Calculated properties

the gas-phase dissociation SiH2(OSiMe3) → SiH(OSiMe3) + H by PBE0-D3(BJ)//ωB97X-D3(BJ) (remark: not checked against measurements) => BDE at 0 K 2.51 eV
gas-phase dissociation MoMe(CO)2 → Mo(CO)2 + CH3 by CCSD(T)//ωB97X-D3(BJ) (remark: not checked against measurements; some of this molecule's thresholds have a large triples correction; a ground state's spin is unsure) => BDE at 0 K 2.58 eV
the gas-phase dissociation CHF2CF2CH2F → CHF2CF2CHF + H, parent molecule: 1,1,2,2,3-pentafluoropropane by B2GP-PLYP-D3(BJ)//ωB97X-D3(BJ) (remark: not checked against measurements) => BDE at 0 K 4.22 eV
gas-phase dissociation Sb(OEt)3 → Sb(OEt)2 + OEt by B2GP-PLYP-D3(BJ)//ωB97X-D3(BJ) (remark: not checked against measurements; a structure keeps a stray imaginary mode) => BDE at 0 K 3.29 eV
dissociation of gaseous Ir(CO)3 into Ir(CO)2 and CO by r2SCAN-D4//ωB97X-D3(BJ) (remark: not checked against measurements) => BDE at 0 K 1.82 eV
dissociation of CoCl(OH) into Co(OH) and Cl in the gas phase by ωB97M-V//ωB97X-D3(BJ) (remark: not checked against measurements; spin-contaminated) => BDE at 0 K 4.44 eV
dissociation of MoO2(NH2) into MoO(NH2) and O in the gas phase by PBE0-D3(BJ)//ωB97X-D3(BJ) (remark: not checked against measurements) => BDE at 0 K 6.38 eV
gas-phase dissociation NEtMe → CH3CH2NCH2 + H, parent molecule: ethylmethylaminyl radical by ωB97M-V//ωB97X-D3(BJ) (remark: not checked against measurements) => BDE at 0 K 1.47 eV
dissociation of MoFCl4 into MoFCl3 and Cl in the gas phase by r2SCAN-D4//ωB97X-D3(BJ) (remark: not checked against measurements) => BDE at 0 K 2.37 eV
gas-phase dissociation InH(NEt2) → InH + NEt2 by r2SCAN-D4//ωB97X-D3(BJ) (remark: not checked against measurements) => BDE at 0 K 1.08 eV
dissociation of gaseous InCl(NH2)2 into InCl(NH2) and NH2 by CCSD(T)//ωB97X-D3(BJ) (remark: not checked against measurements) => BDE at 0 K 3.04 eV
the gas-phase dissociation Zr(OMe)4 → Zr(OMe)3 + OCH3 by B2GP-PLYP-D3(BJ)//ωB97X-D3(BJ) (remark: not checked against measurements) => BDE at 0 K 4.91 eV